Relaxed structures from a DFT study of Nb on In's site in free-standing monolayer InSe

They can include metastable forms and reference structures, such as a clean host or a free molecule. Learned potentials proposed many of the starting structures, and made any amorphous part.

A slab (In71NbSe72, charge +2), relaxed in r2SCAN+rVV10:
144
Lattice="24.0428 0 0 -12.0214 20.8217 0 0 0 21" pbc="T T F"
Se 4.049 2.338 7.78
Se 12.026 2.314 7.85
Se 20.002 2.337 7.781
Se -2 5.821 7.815
Se 2.008 5.821 7.814
Se 8.016 9.258 7.849
Se 16.034 9.257 7.85
Se -7.981 16.18 7.816
Se 7.989 16.179 7.815
Se 12.025 16.154 7.781
Se -5.977 19.65 7.814
Se 5.985 19.651 7.816
Se 8.031 2.314 7.853
Se 16.021 2.314 7.856
Se 6.019 5.798 7.853
Se 10.024 5.787 7.851
Se 14.027 5.787 7.851
Se 18.032 5.797 7.855
Se -4.003 9.264 7.856
Se 0.004 9.265 7.86
Se 4.011 9.265 7.856
Se 12.025 9.255 7.851
Se -6 12.723 7.856
Se -1.997 12.728 7.857
Se 2.005 12.729 7.856
Se 6.008 12.724 7.856
Se 10.014 12.718 7.855
Se 14.036 12.717 7.854
Se -3.996 16.193 7.859
Se 0.004 16.194 7.856
Se 4.004 16.193 7.86
Se -1.993 19.663 7.856
Se 2.001 19.663 7.856
Se 0.004 2.227 7.999
Se -10.091 19.712 7.999
Se 10.099 19.712 8
In 4.063 0.024 9.022
In 19.988 0.023 9.023
In 2.052 3.507 9.023
In 21.999 3.506 9.022
In 10.014 17.298 9.022
In 14.036 17.299 9.024
In 8.036 0.002 9.123
In 12.026 0.008 9.134
In 16.014 0.002 9.125
In 6.042 3.488 9.112
In 10.036 3.48 9.13
In 14.015 3.481 9.131
In 18.01 3.488 9.114
In 12.025 6.943 9.131
In -4.012 6.959 9.124
In 0.005 6.958 9.116
In 4.019 6.959 9.123
In 8.032 6.951 9.13
In 16.019 6.951 9.131
In -6.011 10.411 9.134
In -2.002 10.422 9.136
In 2.01 10.423 9.136
In 6.019 10.411 9.134
In 10.021 10.397 9.13
In 14.029 10.397 9.13
In -8.001 13.868 9.123
In -3.996 13.877 9.136
In 0.004 13.884 9.138
In 4.004 13.877 9.137
In 8.009 13.868 9.125
In 12.025 13.853 9.113
In -5.994 17.347 9.116
In 6.002 17.347 9.117
In -1.99 17.351 9.136
In 1.998 17.351 9.137
In 0.006 0.003 9.463
In 4.248 0.151 11.795
In 19.802 0.153 11.796
In 2.254 3.604 11.796
In 21.794 3.604 11.796
In 10.032 17.071 11.795
In 14.018 17.072 11.797
In 8.054 0.002 11.916
In 12.025 0.008 11.921
In 15.996 0.002 11.918
In 6.086 3.514 11.907
In 10.043 3.483 11.917
In 14.007 3.483 11.918
In 17.965 3.513 11.91
In 0.004 6.947 11.903
In 12.025 6.943 11.92
In -4.022 6.975 11.917
In 4.029 6.975 11.916
In 8.038 6.956 11.916
In 16.013 6.956 11.917
In -6.012 10.41 11.921
In -1.999 10.421 11.922
In 2.006 10.421 11.922
In 6.019 10.41 11.921
In 10.02 10.389 11.917
In 14.03 10.389 11.917
In 12.025 13.802 11.909
In -7.992 13.851 11.916
In -3.996 13.88 11.922
In 0.004 13.884 11.925
In 4.003 13.88 11.923
In 8 13.853 11.918
In -1.993 17.349 11.922
In 2.001 17.349 11.923
In -6.004 17.352 11.903
In 6.011 17.352 11.904
Nb 0.005 0.002 12.348
Se 0.003 2.328 12.87
Se -10.003 19.66 12.87
Se 10.012 19.662 12.869
Se 4.054 2.34 13.216
Se 8.035 2.314 13.194
Se 12.025 2.315 13.207
Se 16.015 2.314 13.195
Se 19.997 2.34 13.219
Se -2.003 5.785 13.202
Se 2.011 5.785 13.202
Se 6.021 5.802 13.194
Se 10.023 5.787 13.201
Se 14.027 5.787 13.202
Se 18.029 5.801 13.195
Se 0.004 9.242 13.191
Se -4.003 9.263 13.205
Se 4.01 9.263 13.205
Se 8.017 9.257 13.207
Se 12.025 9.254 13.201
Se 16.033 9.257 13.207
Se -6.001 12.724 13.205
Se -1.999 12.727 13.206
Se 2.006 12.727 13.207
Se 6.008 12.724 13.205
Se 10.012 12.713 13.195
Se 14.039 12.713 13.195
Se 12.024 16.148 13.219
Se -8.013 16.194 13.202
Se -4.016 16.204 13.191
Se 0.003 16.195 13.207
Se 4.024 16.204 13.192
Se 8.021 16.195 13.204
Se -6.006 19.67 13.202
Se -1.995 19.663 13.205
Se 2.002 19.663 13.206
Se 6.015 19.671 13.203

A slab (In71NbSe72, charge +2), relaxed in r2SCAN+rVV10:
144
Lattice="24.0428 0 0 -12.0214 20.8217 0 0 0 21" pbc="T T F"
Se -7.886 16.082 7.607
Se 7.895 16.082 7.605
Se 12.026 16.103 7.566
Se -9.933 19.595 7.578
Se 9.939 19.595 7.57
Se 9.998 12.676 7.731
Se 14.055 12.676 7.732
Se -5.96 19.666 7.701
Se 5.969 19.666 7.699
Se 7.999 2.329 7.819
Se 12.026 2.323 7.808
Se 16.052 2.33 7.818
Se 3.93 2.391 7.819
Se 20.121 2.391 7.819
Se 10.009 5.787 7.817
Se 14.042 5.787 7.818
Se 7.995 9.23 7.807
Se 12.026 9.233 7.789
Se 16.057 9.23 7.808
Se -5.957 12.662 7.779
Se -1.979 12.684 7.825
Se 1.987 12.683 7.824
Se 5.966 12.662 7.777
Se -3.959 16.17 7.76
Se 0.004 16.176 7.791
Se 3.967 16.17 7.757
Se -1.988 19.67 7.788
Se 1.996 19.67 7.787
Se 5.974 5.788 7.889
Se 18.077 5.789 7.889
Se -3.964 9.209 7.871
Se 0.004 9.184 7.945
Se 3.972 9.208 7.869
Se -1.934 5.713 7.966
Se 1.942 5.711 7.967
In -9.929 17.222 8.729
In 9.937 17.223 8.727
In -7.982 20.819 8.898
In 7.992 20.818 8.897
In -7.975 13.824 9
In 7.984 13.823 8.997
In 12.026 13.827 8.95
In -5.98 17.334 8.965
In 5.988 17.334 8.962
In 12.026 0.009 9.079
In 6.015 3.465 9.121
In 10.026 3.479 9.09
In 14.025 3.479 9.09
In 18.036 3.465 9.12
In 8.021 6.94 9.115
In 12.026 6.933 9.089
In 16.03 6.94 9.116
In -5.992 10.378 9.103
In 6 10.377 9.1
In 10.015 10.382 9.054
In 14.036 10.382 9.056
In -3.984 13.864 9.064
In 0.005 13.876 9.097
In 3.993 13.864 9.061
In -1.984 17.351 9.061
In 1.993 17.351 9.06
In 12.022 20.065 9.082
In -3.987 20.819 9.056
In 3.996 20.819 9.055
In -3.973 6.935 9.188
In 3.982 6.934 9.187
In -1.996 10.409 9.162
In 2.005 10.409 9.161
In 0.004 6.925 9.297
In 2.228 3.567 9.426
In 21.821 3.569 9.425
Se 0.004 1.901 9.474
In 10.029 17.184 11.516
In 14.022 17.18 11.518
In 4.221 0.191 11.672
In 19.838 0.187 11.671
Nb 0.004 0.283 11.725
In 12.026 13.853 11.744
In 6.023 17.369 11.75
In 8.043 0.011 11.848
In 16.01 0.012 11.847
In 10.026 10.417 11.842
In 14.026 10.416 11.843
In -8.012 13.899 11.791
In -4.005 13.907 11.849
In 4.015 13.908 11.847
In 8.021 13.899 11.788
In -6.015 17.37 11.753
In -1.997 17.366 11.847
In 2.006 17.366 11.845
In 12.027 0.015 11.867
In 6.058 3.502 11.922
In 10.04 3.489 11.877
In 14.012 3.489 11.877
In 17.993 3.502 11.921
In 8.04 6.968 11.9
In 12.026 6.953 11.878
In 16.012 6.968 11.902
In -6.027 10.445 11.888
In 6.036 10.445 11.886
In -2.01 10.46 11.946
In 2.02 10.46 11.945
In 0.005 13.909 11.884
In -4.01 7.012 11.985
In 4.019 7.012 11.984
In 0.004 6.984 12.09
In 2.208 3.676 12.175
In 21.845 3.677 12.175
Se -10.153 19.82 12.51
Se 10.165 19.818 12.52
Se 12.025 16.266 12.938
Se -8.076 16.275 13.014
Se 8.084 16.275 13.01
Se 0.004 2.402 13.093
Se 12.025 9.282 13.134
Se -6.037 12.787 13.122
Se 6.046 12.787 13.119
Se 10.034 12.771 13.07
Se 14.018 12.771 13.071
Se -4.047 16.242 13.09
Se 0.005 16.23 13.141
Se 4.056 16.242 13.089
Se -6.051 19.67 13.069
Se -2.004 19.672 13.137
Se 2.015 19.672 13.136
Se 6.062 19.67 13.065
Se 8.047 2.306 13.155
Se 12.026 2.318 13.157
Se 16.005 2.306 13.155
Se 6.036 5.806 13.194
Se 10.032 5.793 13.167
Se 14.02 5.793 13.168
Se 18.016 5.804 13.195
Se -4.036 9.332 13.223
Se 4.045 9.332 13.222
Se 8.038 9.289 13.162
Se 16.014 9.289 13.164
Se -2.014 12.791 13.177
Se 2.024 12.791 13.176
Se 4.117 2.26 13.291
Se 19.937 2.259 13.287
Se 0.005 9.342 13.253
Se -2.041 5.939 13.434
Se 2.05 5.939 13.434

A slab (In71NbSe72, charge +2, net moment 2 μB), relaxed in r2SCAN+rVV10:
144
Lattice="24.0428 0 0 -12.0214 20.8217 0 0 0 21" pbc="T T F"
Se -7.913 16.099 7.633
Se 7.915 16.099 7.631
Se 12.023 16.12 7.582
Se -9.855 19.556 7.587
Se 9.859 19.557 7.59
Se 9.997 12.684 7.73
Se 14.049 12.684 7.73
Se -5.969 19.667 7.72
Se 5.972 19.667 7.719
Se 8.006 2.324 7.809
Se 12.023 2.319 7.799
Se 16.04 2.324 7.81
Se 3.95 2.377 7.822
Se 20.097 2.377 7.823
Se 10.009 5.786 7.805
Se 14.037 5.786 7.805
Se 7.995 9.234 7.796
Se 12.023 9.237 7.778
Se 16.051 9.234 7.796
Se -5.965 12.669 7.77
Se -1.983 12.686 7.813
Se 1.986 12.686 7.813
Se 5.968 12.669 7.77
Se -3.97 16.173 7.757
Se 0.001 16.177 7.784
Se 3.972 16.173 7.757
Se -1.991 19.667 7.783
Se 1.994 19.667 7.783
Se 5.978 5.788 7.876
Se 18.068 5.788 7.877
Se -3.971 9.214 7.855
Se 0.001 9.18 7.93
Se 3.974 9.214 7.854
Se -1.945 5.711 7.955
Se 1.947 5.711 7.955
In 12.024 20.252 8.737
In 9.955 17.179 8.826
In 14.09 17.181 8.827
In 4.075 0.014 8.971
In 19.97 0.014 8.971
In 10.015 10.387 9.047
In 14.031 10.387 9.048
In -7.979 13.826 9.003
In 7.982 13.826 9.002
In 12.023 13.832 8.958
In -5.987 17.33 8.981
In 5.989 17.33 8.981
In 12.023 0.006 9.075
In 6.038 3.47 9.116
In 10.029 3.48 9.082
In 14.017 3.481 9.083
In 18.007 3.47 9.116
In 8.025 6.946 9.104
In 12.023 6.937 9.076
In 16.021 6.946 9.104
In -1.999 10.41 9.147
In 2.002 10.409 9.146
In 6.003 10.384 9.09
In 18.043 10.384 9.091
In -3.989 13.865 9.057
In 0.002 13.876 9.087
In 3.992 13.865 9.057
In -1.99 17.348 9.057
In 1.992 17.348 9.057
In -3.982 20.818 9.06
In 3.986 20.818 9.059
In -3.988 6.945 9.173
In 3.991 6.944 9.172
In 0.001 6.922 9.281
In 2.29 3.59 9.428
In 21.753 3.592 9.432
Se 0.001 1.915 9.482
In 10.032 17.275 11.6
In 14.013 17.277 11.601
In 4.122 0.123 11.745
In 19.924 0.124 11.745
Nb 0.004 0.33 11.672
In 10.025 10.423 11.835
In 14.02 10.423 11.835
In -8.022 13.908 11.792
In -4.011 13.905 11.843
In 4.013 13.905 11.843
In 8.025 13.908 11.792
In 12.023 13.88 11.75
In -6.017 17.363 11.768
In -2.001 17.364 11.842
In 2.004 17.364 11.842
In 6.02 17.363 11.767
In 8.028 0.009 11.85
In 12.023 0.012 11.863
In 16.018 0.009 11.85
In 6.057 3.492 11.916
In 10.037 3.487 11.869
In 14.008 3.487 11.869
In 17.988 3.492 11.916
In 8.038 6.969 11.889
In 12.023 6.956 11.865
In 16.007 6.969 11.89
In -6.033 10.449 11.877
In 6.036 10.449 11.876
In -2.015 10.459 11.931
In 2.018 10.459 11.93
In 0.002 13.907 11.874
In -4.02 7.013 11.97
In 4.024 7.012 11.969
In 0.001 6.987 12.073
In 2.194 3.662 12.196
In 21.851 3.663 12.2
Se -10.186 19.8 12.648
Se 10.191 19.8 12.644
Se -8.074 16.27 13.025
Se 8.076 16.27 13.025
Se 12.022 16.262 12.969
Se 12.023 2.317 13.149
Se 0.001 2.388 13.1
Se 12.023 9.281 13.125
Se -6.041 12.785 13.115
Se 6.044 12.785 13.115
Se 10.034 12.771 13.066
Se 14.012 12.771 13.067
Se -4.042 16.234 13.093
Se 0.001 16.226 13.134
Se 4.045 16.234 13.092
Se -6.054 19.665 13.08
Se -2.01 19.67 13.131
Se 2.013 19.67 13.131
Se 6.057 19.665 13.08
Se 8.047 2.306 13.153
Se 15.999 2.306 13.153
Se 6.034 5.802 13.181
Se 10.03 5.793 13.155
Se 14.016 5.793 13.156
Se 18.011 5.802 13.182
Se -4.04 9.331 13.207
Se 0.002 9.341 13.237
Se 4.043 9.33 13.206
Se 8.036 9.289 13.151
Se 16.01 9.289 13.151
Se -2.017 12.786 13.165
Se 2.02 12.786 13.165
Se 4.115 2.261 13.286
Se 19.93 2.261 13.287
Se -2.045 5.946 13.418
Se 2.048 5.945 13.416

A slab (In71NbSe72, net moment 2 μB), relaxed in r2SCAN+rVV10:
144
Lattice="24.0428 0 0 -12.0214 20.8217 0 0 0 21" pbc="T T F"
Se 4.012 2.316 7.821
Se 8.015 2.314 7.824
Se 12.022 2.314 7.823
Se 16.03 2.314 7.824
Se 20.033 2.317 7.818
Se -1.999 5.787 7.814
Se 2.002 5.787 7.813
Se 6.012 5.784 7.824
Se 10.019 5.785 7.824
Se 14.026 5.785 7.824
Se 18.033 5.785 7.824
Se -4.006 9.254 7.825
Se 0.001 9.255 7.825
Se 4.008 9.254 7.825
Se 8.015 9.255 7.823
Se 12.023 9.256 7.824
Se 16.03 9.255 7.824
Se -6.011 12.726 7.825
Se -2.003 12.725 7.824
Se 2.004 12.725 7.823
Se 6.013 12.726 7.824
Se 10.019 12.725 7.824
Se 14.026 12.725 7.825
Se -8.01 16.197 7.815
Se -4.006 16.195 7.826
Se 0 16.195 7.824
Se 4.008 16.195 7.824
Se 8.012 16.197 7.812
Se 12.023 16.19 7.818
Se -6.009 19.662 7.813
Se -2.004 19.666 7.825
Se 2.005 19.666 7.824
Se 6.012 19.662 7.811
Se 0.001 2.23 7.886
Se -10.089 19.707 7.886
Se 10.094 19.708 7.889
In 8.009 -0.001 9.096
In 12.022 0.001 9.098
In 16.036 -0.001 9.094
In -1.984 3.462 9.069
In 1.985 3.462 9.07
In 6.01 3.47 9.099
In 10.018 3.47 9.099
In 14.026 3.47 9.098
In 18.036 3.47 9.097
In -4.002 6.937 9.096
In 0.002 6.938 9.095
In 4.004 6.937 9.096
In 8.014 6.941 9.099
In 12.023 6.942 9.099
In 16.03 6.941 9.098
In -6.01 10.411 9.099
In -2.003 10.412 9.099
In 2.005 10.411 9.099
In 6.012 10.411 9.098
In 10.018 10.412 9.099
In 14.027 10.412 9.099
In -8.015 13.888 9.097
In -4.007 13.882 9.1
In 0.001 13.882 9.099
In 4.008 13.881 9.098
In 8.017 13.888 9.095
In 12.022 13.885 9.098
In -10.015 17.373 9.069
In -6.012 17.354 9.096
In -2.003 17.352 9.099
In 2.004 17.352 9.098
In 6.015 17.354 9.093
In 10.017 17.372 9.068
In -8.03 20.809 9.069
In 8.033 20.81 9.068
In 0.004 0.002 9.439
In 4.036 0.018 11.851
In 8.016 0.001 11.882
In 12.023 0.002 11.883
In 16.03 0 11.88
In 20.009 0.019 11.85
In 2.032 3.486 11.852
In 6.019 3.475 11.883
In 10.02 3.471 11.883
In 14.025 3.471 11.883
In 18.027 3.475 11.882
In 22.012 3.485 11.851
In -4.006 6.942 11.882
In 0.002 6.937 11.881
In 4.008 6.942 11.882
In 8.016 6.943 11.883
In 12.023 6.942 11.884
In 16.029 6.942 11.883
In -6.01 10.411 11.884
In -2.002 10.412 11.884
In 2.004 10.412 11.884
In 6.013 10.411 11.883
In 10.018 10.41 11.883
In 14.027 10.41 11.884
In -8.012 13.881 11.883
In -4.006 13.882 11.884
In 0.001 13.882 11.884
In 4.008 13.882 11.883
In 8.014 13.882 11.881
In 12.022 13.875 11.883
In 10.02 17.319 11.851
In 14.024 17.319 11.852
In -6.013 17.355 11.882
In -2.003 17.352 11.884
In 2.004 17.352 11.883
In 6.016 17.354 11.88
Nb 0.004 0.001 12.309
Se 4.01 2.316 13.156
Se 8.018 2.314 13.16
Se 12.023 2.314 13.16
Se 16.028 2.313 13.158
Se 20.034 2.316 13.156
Se 0.001 2.362 13.189
Se -2.004 5.781 13.16
Se 2.007 5.782 13.161
Se 6.012 5.787 13.16
Se 10.019 5.785 13.159
Se 14.026 5.784 13.159
Se 18.033 5.786 13.159
Se -4.006 9.254 13.159
Se 0.001 9.251 13.157
Se 4.008 9.255 13.158
Se 8.015 9.255 13.16
Se 12.022 9.255 13.159
Se 16.03 9.255 13.16
Se -6.01 12.725 13.16
Se -2.002 12.725 13.16
Se 2.005 12.725 13.159
Se 6.012 12.726 13.158
Se 10.016 12.724 13.159
Se 14.028 12.724 13.16
Se -8.017 16.196 13.161
Se -4.009 16.197 13.158
Se 0.001 16.196 13.16
Se 4.011 16.197 13.156
Se 8.018 16.196 13.161
Se 12.022 16.192 13.158
Se -9.974 19.641 13.188
Se 9.98 19.643 13.183
Se -6.01 19.669 13.162
Se -2.002 19.666 13.158
Se 2.006 19.666 13.158
Se 6.014 19.668 13.16

A slab (In71NbSe72, charge +1, net moment 1 μB), relaxed in r2SCAN+rVV10:
144
Lattice="24.0428 0 0 -12.0214 20.8217 0 0 0 21" pbc="T T F"
Se 4.027 2.333 7.81
Se 12.02 2.314 7.847
Se 16.019 2.314 7.845
Se 20.009 2.322 7.8
Se -2.002 5.811 7.807
Se 2.005 5.801 7.831
Se 14.022 5.786 7.846
Se 18.029 5.791 7.843
Se -4.004 9.261 7.842
Se 12.019 9.254 7.848
Se 16.029 9.256 7.841
Se -6.002 12.721 7.84
Se -1.996 12.727 7.845
Se 10.01 12.718 7.849
Se 14.027 12.72 7.844
Se -7.986 16.178 7.799
Se -3.995 16.192 7.845
Se 0.007 16.195 7.849
Se 8.009 16.198 7.839
Se 12.008 16.169 7.802
Se -5.985 19.656 7.812
Se -1.994 19.665 7.849
Se 6.008 19.66 7.83
Se -0.007 2.228 7.949
Se 8.019 2.317 7.852
Se 6.013 5.792 7.855
Se 10.017 5.786 7.851
Se 0.004 9.262 7.851
Se 4.01 9.259 7.857
Se 8.012 9.255 7.851
Se 2.008 12.728 7.852
Se 6.013 12.729 7.857
Se 4.009 16.196 7.853
Se 2.008 19.665 7.852
Se 10.109 19.722 7.941
Se -10.089 19.703 7.951
In 4.033 0.004 9.035
In 22.012 3.494 9.041
In 14.036 17.312 9.027
In 8.028 0 9.117
In 12.029 0.005 9.127
In 16.031 0.002 9.12
In 20.034 0.008 9.065
In 2.006 3.48 9.055
In 6.023 3.48 9.12
In 10.026 3.476 9.127
In 14.018 3.476 9.123
In 18.019 3.477 9.107
In -4.009 6.949 9.11
In -0.004 6.948 9.111
In 4.01 6.949 9.126
In 8.021 6.947 9.13
In 12.022 6.942 9.126
In 16.022 6.946 9.12
In -6.011 10.409 9.119
In -2.003 10.417 9.123
In 2.007 10.419 9.13
In 6.015 10.415 9.133
In 10.017 10.404 9.127
In 14.026 10.403 9.12
In -8.006 13.873 9.107
In -4 13.876 9.12
In 0.004 13.883 9.127
In 4.007 13.883 9.131
In 8.016 13.884 9.126
In 12.018 13.867 9.111
In -6.002 17.346 9.1
In -1.993 17.351 9.124
In 2.005 17.352 9.129
In 6.008 17.354 9.121
In 10.022 17.359 9.067
In 0.013 0.005 9.455
In 4.159 0.102 11.811
In 19.97 0.051 11.845
In 2.125 3.528 11.835
In 21.893 3.544 11.815
In 14.013 17.152 11.799
In 10.028 17.276 11.85
In 8.039 0 11.906
In 12.031 0.004 11.913
In 16.028 0.003 11.908
In 6.048 3.497 11.911
In 10.031 3.477 11.912
In 14.016 3.476 11.909
In 17.997 3.485 11.896
In -0.006 6.94 11.898
In 12.023 6.942 11.912
In 16.02 6.947 11.905
In -4.016 6.957 11.899
In 4.013 6.955 11.915
In 8.025 6.951 11.915
In -2.003 10.416 11.908
In 2.004 10.417 11.914
In 6.016 10.417 11.919
In 10.016 10.401 11.912
In 14.026 10.4 11.906
In 18.03 10.408 11.905
In 12.013 13.841 11.9
In -8.001 13.86 11.896
In -4.001 13.879 11.905
In 0.004 13.883 11.913
In 4.007 13.885 11.916
In 8.014 13.883 11.914
In -6.011 17.349 11.887
In -1.996 17.349 11.909
In 2.006 17.352 11.914
In 6.013 17.357 11.907
Nb 0.058 0.016 12.334
Se -9.978 19.618 12.994
Se -0.036 2.349 13.061
Se 10.036 19.69 13.142
Se 4.024 2.324 13.201
Se 8.023 2.311 13.186
Se 12.024 2.314 13.193
Se 16.021 2.315 13.185
Se 20.014 2.321 13.183
Se -2.01 5.781 13.183
Se 1.997 5.772 13.189
Se 6.013 5.794 13.193
Se 10.02 5.786 13.192
Se 14.026 5.786 13.188
Se 18.031 5.789 13.176
Se -0.001 9.244 13.181
Se -4.007 9.257 13.185
Se 4.006 9.259 13.194
Se 8.014 9.257 13.198
Se 12.023 9.255 13.189
Se 16.03 9.255 13.187
Se -6.006 12.722 13.183
Se -2.001 12.726 13.188
Se 2.005 12.727 13.194
Se 6.015 12.734 13.194
Se 10.013 12.719 13.191
Se 14.03 12.722 13.176
Se -8.016 16.19 13.176
Se -4.016 16.201 13.173
Se 0.003 16.196 13.191
Se 4.018 16.203 13.19
Se 8.031 16.215 13.191
Se 12.016 16.174 13.188
Se -6.014 19.665 13.18
Se -1.996 19.663 13.188
Se 2.013 19.666 13.19
Se 6.03 19.674 13.188

A slab (In71NbSe72, charge +1, net moment 1 μB), relaxed in r2SCAN+rVV10:
144
Lattice="24.0428 0 0 -12.0214 20.8217 0 0 0 21" pbc="T T F"
Se -7.904 16.087 7.624
Se 7.908 16.087 7.625
Se 12.023 16.12 7.617
Se -9.945 19.579 7.56
Se 9.948 19.579 7.561
Se 9.998 12.676 7.732
Se 14.049 12.676 7.732
Se -5.992 19.669 7.74
Se 5.996 19.67 7.742
Se 7.991 2.323 7.82
Se 12.024 2.317 7.81
Se 16.056 2.322 7.823
Se 10.006 5.779 7.815
Se 14.042 5.779 7.817
Se 7.993 9.223 7.805
Se 12.024 9.229 7.787
Se 16.054 9.223 7.806
Se -5.965 12.662 7.779
Se -1.983 12.682 7.823
Se 1.987 12.682 7.823
Se 5.97 12.663 7.779
Se -3.968 16.171 7.761
Se 0.002 16.177 7.792
Se 3.973 16.171 7.762
Se -1.998 19.668 7.793
Se 2.003 19.669 7.795
Se 3.919 2.367 7.855
Se 20.128 2.367 7.857
Se 5.967 5.773 7.892
Se 18.08 5.773 7.894
Se -3.967 9.199 7.87
Se 0.002 9.176 7.946
Se 3.971 9.2 7.868
Se -1.935 5.696 7.977
Se 1.938 5.696 7.976
In -9.929 17.24 8.796
In 9.933 17.24 8.797
In -8.048 20.789 8.948
In -7.985 13.83 9.005
In 7.989 13.83 9.005
In 12.023 13.836 8.962
In -5.995 17.328 8.98
In 5.999 17.328 8.982
In 8.052 20.789 8.951
In 12.023 0 9.08
In 6 3.446 9.13
In 18.047 3.447 9.133
In 10.017 3.469 9.088
In 14.03 3.469 9.089
In 8.012 6.931 9.11
In 12.024 6.929 9.082
In 16.035 6.931 9.112
In 5.998 10.375 9.095
In 10.013 10.385 9.051
In 14.034 10.385 9.052
In 18.048 10.375 9.096
In -3.992 13.865 9.061
In 0.002 13.874 9.092
In 3.996 13.865 9.061
In -1.993 17.348 9.061
In 1.997 17.348 9.062
In 12.024 20.009 9.134
In -4.006 20.814 9.065
In 4.01 20.814 9.067
In -3.969 6.92 9.19
In 3.973 6.92 9.188
In -2 10.403 9.156
In 2.004 10.403 9.155
In 0.002 6.911 9.3
Se 0.002 1.882 9.447
In 2.193 3.539 9.447
In 21.854 3.539 9.449
In 10.031 17.332 11.581
In 14.016 17.332 11.58
In 4.066 0.111 11.73
In 19.981 0.111 11.733
Nb 0.003 0.285 11.747
In 12.023 13.885 11.747
In 10.024 10.423 11.837
In 14.022 10.423 11.838
In -8.029 13.918 11.793
In -4.014 13.908 11.846
In 4.018 13.908 11.847
In 8.034 13.918 11.793
In -6.03 17.362 11.766
In -2.005 17.364 11.845
In 2.009 17.364 11.846
In 6.034 17.362 11.768
In 8.013 0.008 11.852
In 12.023 0.007 11.867
In 16.034 0.008 11.855
In 6.035 3.477 11.926
In 10.03 3.479 11.873
In 14.017 3.479 11.875
In 18.012 3.477 11.929
In 12.023 6.949 11.869
In 8.03 6.959 11.894
In 16.017 6.959 11.896
In -6.032 10.448 11.88
In 6.036 10.448 11.879
In -2.015 10.458 11.939
In 2.019 10.458 11.938
In 0.002 13.908 11.878
In -4.01 7.007 11.984
In 4.014 7.008 11.982
In 0.002 6.981 12.094
In 2.176 3.669 12.199
In 21.871 3.668 12.201
Se -10.178 19.784 12.769
Se 10.183 19.784 12.77
Se 12.024 16.269 12.928
Se -8.082 16.271 13.021
Se 8.087 16.271 13.022
Se 0.003 2.423 13.126
Se 12.023 9.276 13.124
Se -6.045 12.786 13.113
Se 6.05 12.786 13.112
Se 10.036 12.768 13.069
Se 14.011 12.768 13.069
Se -4.046 16.236 13.094
Se 0.002 16.229 13.135
Se 4.05 16.236 13.095
Se -6.073 19.669 13.063
Se -2.015 19.671 13.131
Se 2.018 19.67 13.132
Se 6.077 19.668 13.065
Se 8.042 2.303 13.159
Se 12.023 2.314 13.151
Se 16.004 2.303 13.162
Se 6.031 5.796 13.188
Se 10.029 5.789 13.157
Se 14.018 5.789 13.158
Se 18.016 5.797 13.19
Se -4.042 9.335 13.214
Se 0.002 9.348 13.246
Se 4.047 9.335 13.213
Se 8.036 9.283 13.151
Se 16.011 9.284 13.152
Se -2.018 12.79 13.168
Se 2.022 12.79 13.168
Se 4.104 2.249 13.287
Se 19.943 2.249 13.289
Se -2.047 5.956 13.44
Se 2.052 5.957 13.439
